Computed values

We ran DFT (PBEsol) on orthorhombic RbK2V3Cl18 (Imm2) and found that its Rb–neighbour distance averaged over the 12 closest atoms is 3.450 Å.